An O atom (bonded to 1 In and 3 Zn; 3.02 Å from the defect) at interstitial H (charge -1; as H on metal; nearest metals Ga at 1.6 Å, In at 2.5 Å, In at 2.5 Å, Zn at 2.6 Å and Ga at 2.6 Å) in amorphous InGaZnO4 of low density (5.53 g/cm³) was studied in r2SCAN (remark: such values missed their lab check; a learned potential made the glass; usually not the lowest form at this charge), where its electric quadrupole coupling constant C_Q of the O-17 nucleus equals 2.54 MHz and its asymmetry parameter η of the electric field gradient tensor equals 0.24.